Formula & Symmetry & Case & Theory & Remark & Result \\
\hline
O vacancy near the interface of orthorhombic Hf$_{0.5}$Zr$_{0.5}$O$_2$(100) on amorphous Al$_2$O$_3$ & - & o-Hf$_{0.5}$Zr$_{0.5}$O$_2$, 2.1 Å from interface 2, 1×Hf + 2×Zr coordination & TASK & one site in one model; a metastable level in HSE06; the same calculation in HSE06 missed its lab check & ε(0/-1) − E$_{VBM}$ (orthorhombic Hf$_{0.5}$Zr$_{0.5}$O$_2$) 4.75 eV; ε(-1/-2) − E$_{VBM}$ (orthorhombic Hf$_{0.5}$Zr$_{0.5}$O$_2$) 4.72 eV \\
polar orthorhombic (Pca21) HfO2 with Na on 6.25% of the cation sites and compensating vacancies on 4.69% of the O sites & - & stress-free, one quasi-random Hf30Na2O61 cell, uniform polarization reversal through the tetragonal structure & GGA-PBEsol & the same calculation in r2SCAN+rVV10 missed its lab check; the tetragonal structure is distorted; real films switch at far lower fields & homogeneous-switching coercive field from the path's steepest slope, forward 8.9 MV/cm; homogeneous-switching coercive field from the path's steepest slope, backward 12.9 MV/cm \\
W on Ga's site with added H near the interface of amorphous SiO2 on β-Ga2O3(-201) & - & depth 2.6 Å in β-Ga$_2$O$_3$ (from interface 1) & HSE06 hybrid DFT & one site in one model & integrated spin density in charge state +4 0.00 μB \\
bare m-ZrO$_2$($\bar{1}$11) surface & - & surface Zr atom (bonded to 6 O, and to Cl of the adsorbate; 1.3 Å below the adsorbate-free surface's top heavy atom; one of 3 alike) beside reacted SiMe2Cl2 (split into C2H6ClSi (on O and Zr) and Cl (on Zr)), adsorbed at a surface density of 0.75 × 10¹⁴ per cm² & HSE06 ΔSCF on r2SCAN+rVV10 geometries & its lab check passed, but had no case like this; other products may be lower; less sure for a transition metal in a compound & ΔBE(Zr 3d5/2) vs. the substrate peak 0.08 eV \\
amorphous In-Zn-O with In:Zn = 1:3 & - & Zn atom (bonded to 4 O; 3.63 Å from the defect) at an O vacancy holding one H (charge -1; as H on metal; the missing O was bonded to 2 In and 2 Zn; nearest metals Zn at 2.1 Å, In at 2.2 Å, In at 2.3 Å, Zn at 2.8 Å and Zn at 3.0 Å) & LAK on r2SCAN geometries & such values missed their lab check; a learned potential made the glass; it may ionize in a larger cell; metals trap two of the electrons, and in HSE06 such forms are almost never as stable as charge +1 & ⁶⁷Zn NQCC (C_Q) 22.8 MHz \\
a free-standing (111) film of 5 cation layers cut from rhombohedral (R3) HfO2 & - & indexed on a 5.1 × 5.1 × 5.1 Å cell, with 1 HF taken up on each face per 44 Å² cell, faces named by its polarization as cut & PBEsol on r2SCAN+rVV10 geometries & not checked against measurements; the film left that phase as it relaxed, and what it became depends on the search; sensitive to the arrangement of H & vacuum level difference between the polar faces (positive minus negative) 0.00 eV \\
ZnO (zinc oxide) & - & Pd$_{\mathrm{Zn}}$, charge -1, spin 1/2, about Cs symmetry, nucleus: O with 3 Zn at 1.93 Å and 1 Pd at 2.31 Å, 2.31 Å from the atom with the most spin & HSE06 hybrid DFT & - & isotropic ¹⁷O hyperfine constant A$_{iso}$ -49.8 MHz; ¹⁷O dipolar hyperfine coupling T (A∥ = a$_{iso}$ + 2T) -11.4 MHz; ¹⁷O C$_Q$ 1.48 MHz; η$_Q$ 0.30; local spin population from Voronoi analysis 0.066 electrons; s-orbital spin population in the atom's PAW sphere 0.006 electrons \\
gaseous GaMeF2 & - & name: difluoro(methyl)gallium & binary-encounter-Bethe (BEB) theory on G0W0 levels//ωB97X-D3(BJ) & not checked against measurements & electron-impact total ionization cross section (TICS) at 200 eV 7.21 Å²; electron-impact total ionization cross section (TICS) at 500 eV 4.78 Å²; electron-impact total ionization cross section (TICS) at 1000 eV 3.08 Å² \\
cubic yttrium oxide & Ia$\bar{3}$ & V$_{\mathrm{Y}}$-mediated Ca$_{\mathrm{Y}}$ diffusion, path: the lowest for long-range travel, charge -4 & HSE06 hybrid DFT & the pair may not be bound; not checked against measurements & migration barrier 2.68 eV \\
H-covered Ge(001)-2×1 & - & reaction GeCl2(g) + H* → GeHCl2* (insertion in a surface bond) at a surface Ge atom, 2.56 nm² cell & transition-state theory on ωB97M-V//r2SCAN+rVV10 with a CCSD(T) cluster correction & not checked against measurements & decadic logarithm of the rate per available site in 1/s, from the gas phase over the barrier, at 1 Torr and 300 °C -5.1; decadic logarithm of the rate per available site in 1/s, from the gas phase over the barrier, at 1 Torr and 400 °C -4.1; decadic logarithm of the rate per available site in 1/s, from the gas phase over the barrier, at 1 Torr and 500 °C -3.3; log₁₀ of the first-order rate constant for reaction from the adsorbed state, in s⁻¹, at 300 °C 1.1; log₁₀ of the first-order rate constant for reaction from the adsorbed state, in s⁻¹, at 400 °C 2.8; log₁₀ of the first-order rate constant for reaction from the adsorbed state, in s⁻¹, at 500 °C 4.1 \\
antiferrodistortive strontium titanate & - & Hg$_{\mathrm{Ti}}$, N↑ − N↓ equivalent to 1 μB at q = -1 and 0 μB at q = -2 & HISS & one charge is never the lowest (negative U); depends on the cell's size; may include a distortion of the host itself; such values missed their lab check & vertical transition energy for radiative electron capture, initial charge state -1 1.49 eV; vertical defect-to-conduction-band transition energy, initial charge -2 3.85 eV; vertical emission energy for radiative capture of a hole by the defect in charge state -2 0.21 eV; vertical photoionization energy for hole emission from charge state -1 2.56 eV \\
gas-phase reaction between TaCl$_5$ and GeH$_3$ yielding TaCl$_4$ and GeH$_3$Cl by abstraction & - & - & transition-state theory with Eckart tunneling on PBE0-D3(BJ)//ωB97X-D3(BJ) & not checked against measurements; overstated, as the saddle lies below the reactants; strong spin-orbit coupling is left out & log10 k$_{HPL}$ at 100 °C (k in cm³/molecule/s) -10.0; log10 k$_{HPL}$ at 200 °C (k in cm³/molecule/s) -10.7; log10 k$_{HPL}$ at 300 °C (k in cm³/molecule/s) -11.1; log10 k$_{HPL}$ at 400 °C (k in cm³/molecule/s) -11.5 \\
MgO(100) (bare) & - & band of the rock of CH3 bonded to N (the highest in wavenumber of 3 such; one mode per cell) at the reacting site after the step SiMe3(NMe2) → SiMe3* + NMe2*, supercell cross-section 1.4 nm² & rev-vdW-DF2 & not checked against measurements; the product may have lower forms & integrated IR absorption intensity per cell, polarised along the surface normal 5.4 km/mol \\
thulium-doped tetragonal Hf$_{0.5}$Zr$_{0.5}$O$_2$ (space group P42/nmc) with Tm on 12.5% of its cation sites and compensating vacancies on 3.12% of its O sites & - & fully relaxed, single Hf$_{14}$Zr$_{14}$Tm$_4$O$_{62}$ SQS & r2SCAN+rVV10 & this method missed its lab check; the tetragonal cell is distorted, and is tetragonal only on average & mean static relative permittivity at constant strain 32.0; smallest eigenvalue of the static ε$_r$ tensor at zero strain change 22.7; intermediate principal value of the clamped static dielectric tensor 35.4; ε$_{max}$^S (static, largest principal value) 37.8 \\
aqueous oxidation of the Si-Si bond of SiF-Si at a corner of a ten-atom cage cut from silicon and capped with H, as on a (111) face (a cluster model of silicon) by peracetic acid with HF & - & 3 additional explicit water molecules, 1 M preassociated etchant, stepwise oxidation & ωB97M-V/C-PCM//B3LYP-D4 & this method missed its lab check; the change with temperature is unreliable & log10 of the pseudo-first-order Eyring rate constant per bond in s⁻¹ at 80 °C and 1 mol/L preassociated etchant -2.7 \\
bare (10$\bar{1}$0) face of AlN & - & Al atom (bonded to 2 C, and to N of the surface) of intact adsorbed AlEt3, adsorbed at a surface density of 1.08 × 10¹⁴ per cm² & HSE06 ΔSCF on r2SCAN+rVV10 geometries & its lab check passed, but had no case like this; partly dissociated, with a bond stretched by over 18%; its calibration, in a metal, may not carry over; at best metastable, as a reacted form is lower & BE(Al 2p3/2) relative to E$_{vac}$ of the surface prior to adsorption (single-line experimental calibration) 78.10 eV \\
SnCl$_4$ + CH$_3$SH → Sn(CH$_3$S)Cl$_3$ + HCl (gas-phase protonolysis) & - & - & ωB97X-D3(BJ) & - & entropy of the singlet transition state relative to the separated reactants at 298 K and 1 bar -153.5 J/(mol K); ΔZPE‡ (singlet, relative to separated reactants) -4.5 kJ mol⁻¹ \\
amorphous InGaZnO_x (In/Ga/Zn molar ratio 2/1/2) & - & In atom (bonded to 4 O at 2.01 to 2.09 Å), defect-free, melt-quenched sample 7 & r2SCAN with semicore states & such values missed their lab check, which had only other elements; a learned potential made the glass; the sign means little, as η is near 1 & indium-115 quadrupolar coupling C_Q 179 MHz \\
amorphous InGaZnO_x (In/Ga/Zn molar ratio 1/3/6) & - & O atom (bonded to 1 In, 1 Ga and 1 Zn; 3.90 Å from the defect) at interstitial H (charge -1; as a hydroxyl; nearest metals Ga at 2.3 Å, Zn at 2.3 Å, Zn at 2.6 Å, Zn at 2.7 Å and Zn at 2.8 Å) & r2SCAN meta-GGA & not checked against measurements; a learned potential made the glass; metals trap two of the electrons, and in HSE06 such forms are almost never as stable as charge +1; without the cell's charged background, about 0.2 eV higher per unit of positive charge; with the core hole its sign may differ & ΔE$_B$(O 1s, initial state) with respect to the pristine-film O average -0.03 eV; change in the atom's initial-state O 1s binding energy on introducing the defect -0.07 eV \\
isolated W adatom on Cu(110) under 3% biaxial tensile strain & - & - & r2SCAN+rVV10 & the adatom is metastable, as it's lower once it enters or rearranges the surface; functionals disagree on its spin & nearest-neighbour distance to Cu at the preferred adsorption site 2.45 Å; height above the topmost atom of the clean surface at the most stable adsorption site 1.19 Å; Bader charge q in the most favorable site 0.30 e; adatom spin moment magnitude (Hirshfeld) at the preferred adsorption site 2.84 μB \\
aqueous-phase F⁻ attack that cleaves the Si–N bond of the SiN_x model cluster SiF$_3$-N(SiH$_3$)$_2$ & - & 6 extra explicit H2O, [etchant] = 1 M, associative alternative to the lowest pathway found & ωB97M-V/SMD//B3LYP-D4 & this method missed its lab check; rough, as a constrained structure stands in for a saddle; ωB97M-V's Si-N barriers are far below those from measured etch rates & free energy of activation ΔG$_{act}$ (25 °C, max. rise from reactants or any prior minimum) 53.2 kJ mol⁻¹ \\
Ru(0001) (clean) & - & band of the in-plane vibration of H bonded to three Ru (the higher in wavenumber of 2 such; 6 modes per cell) at the reacting site after the step SiH2* → SiH* + H* (earlier: SiH4 dissociates at its bond to H, then the fragment gives H to the face), supercell cross-section 1.0 nm² & GGA-PBEsol & not checked against measurements; one H had left the Si atom beforehand, which the equation doesn't show; the product may have lower forms & integrated IR absorption intensity per cell, polarised along the surface normal 1.0 km/mol \\
interstitial nitrogen at the (011) twin boundary in NiSi (MnP structure type) & - & one solute per 0.66 nm² of boundary area & RPBE & not checked against measurements & ΔW$_{sep}$ per solute atom (Rice-Wang), solute at the most stable site of either fracture surface, negative for embrittlement -1.48 eV \\
unmodified aluminum (111) & - & ordered monolayer of the alkyne C8H6 (R-C≡CH → RCC* + ½ H2, R = phenyl), 4.15 molecules per square nanometre, with 2 in the computational cell & BEEF-vdW on rev-vdW-DF2 geometries & not checked against measurements & work function of the bare surface 4.27 eV \\
reaction Ta(NH3)Cp2* → Ta(NH3)(Cp)* + (Cp)* on N-terminated ε-TaN(10-11) & - & - & harmonic transition-state theory on optB88-vdW//rev-vdW-DF2 & the same calculation in rev-vdW-DF2 missed its lab check on barriers; a much lower path may exist; an earlier saddle may be higher; only an estimate, as no saddle converged & log10 of the forward rate constant in s⁻¹ at 200 °C 2.8; log10 of the forward rate constant in s⁻¹ at 300 °C 4.9; log10 of the forward rate constant in s⁻¹ at 400 °C 6.4; log10(k$_{rev}$/s⁻¹) at 300 °C, per site at unit coverages -1.5 \\
NiAl (nickel monoaluminide) & Pm$\bar{3}$m & atomic nitrogen adsorbed on the (110) surface, unreconstructed (5 4 $\bar{1}$), [1$\bar{1}$1]-oriented steps, w = 10.5 Å, step-site N at 1 per 9.9 Å of step, coordination 1 Al(edge) + 1 Al(terrace) + 1 Ni(foot) + 1 Al(foot) & GGA-PBEsol & - & vertical position with respect to the bulk-terminated step edge (positive upward) -0.74 Å; Δx from the unrelaxed step edge (+x towards the lower terrace) 1.84 Å; closest N-Al contact 1.90 Å \\
bare InP(110) & - & band of the antisymmetric C-H stretch of CH3 bonded to N (the higher in wavenumber of 2 such; 2 modes per cell) at the reacting site after the step SiMe3(NMe2) → SiMe3* + NMe2*, 1.5 nm² cell & r2SCAN+rVV10 & not checked against measurements; the product may have lower forms & integrated IR absorption intensity per cell, polarised along the surface normal 7.7 km/mol \\
reaction Mo((CH3)3CN)2Cl2* → Mo(CH3C(CH2)(CH3)N)((CH3)3CN)Cl2* + H* on Mo(110) precovered with 3.4 C2H5 per nm² & - & cell cross-section 1.75 nm^2 & harmonic transition-state theory on rev-vdW-DF2 & this method missed its lab check on clean surfaces' barriers; it may split as it lands; may be too fast, as any rise to the separated fragments isn't counted & log10 of the forward rate constant in s⁻¹ at 200 °C 6.7; log10 of the forward rate constant in s⁻¹ at 300 °C 7.7; log10 of the forward rate constant in s⁻¹ at 400 °C 8.4 \\
SiH$_3$SiH$_2$SiH$_2$(ads) on Si-terminated t-WSi$_2$(112) with preadsorbed Si (14.5 nm⁻²) & - & cell cross-section 1.24 nm^2 & rev-vdW-DF2 & this method missed its lab check on clean surfaces; an adsorbed state may be short-lived; the search may have missed a lower arrangement of the layer & formation energy referenced to gas-phase SiH$_4$ and H$_2$ -1.13 eV; change in E$_{ads}$ with respect to the pristine surface (positive = less strongly bound) -0.06 eV \\
HfSiO$_4$ (hafnium silicate) & I4$_1$/amd & Ti$_{\mathrm{Hf}}$, charge +1, spin 1/2, about C1 symmetry, nucleus: O with 1 Si at 1.65 Å, 1 Ti at 2.08 Å and 1 Hf at 2.32 Å, 2.63 Å from the atom with the most spin & PBEsol on HSE06 geometries & - & isotropic ¹⁷O hyperfine constant A$_{iso}$ -5.09 MHz; ¹⁷O dipolar hyperfine coupling T (A∥ = a$_{iso}$ + 2T) -4.19 MHz; ¹⁷O C$_Q$ 3.63 MHz; local spin population from Voronoi analysis 0.026 electrons \\
GaN (gallium nitride) & - & Ca$_{\mathrm{Ga}}$–As$_{\mathrm{N}}$ center, charge state +2, total spin 1/2, approximate point group C1 & HSE06 hybrid DFT & - & spin population summed over all As atoms 0.44 electrons; spin population summed over all Ca atoms 0.02 electrons; spin population summed over all Ga atoms 0.12 electrons; spin population summed over all N atoms 0.42 electrons \\
the first intermediate in the aqueous cleavage of the Si-O bond of Si(OSiH3)(OH)F-OSiH3 (a cluster model of SiO2) by HF with H3PO4 & - & 3 further explicit waters, etchant at 1 mol/L, its parts already together, associative path; at this point: adduct & ωB97M-V/SMD//B3LYP-D4 & a structure keeps a stray imaginary mode & WBI of the Si–O bond to the leaving group 0.69; partial charge on the central Si from IAO population analysis 1.95 e; partial charge on the leaving oxygen from intrinsic atomic orbital analysis -1.02 e \\